{"formula": "Cs2AuF4", "sg": "No. 123", "xc": "r2SCAN", "average QTAIM charge of Cs [e]": 0.92, "average QTAIM charge of Au [e]": 1.02, "average QTAIM charge of F [e]": -0.72}
{"formula": "La2Mg4NiRu", "sg": "No. 38", "xc": "r2SCAN", "elastic constant C11 [GPa]": 74.9, "elastic constant C12 [GPa]": 53.1, "elastic constant C13 [GPa]": 32.0, "elastic constant C22 [GPa]": 74.5, "elastic constant C23 [GPa]": 46.5, "elastic constant C33 [GPa]": 64.0}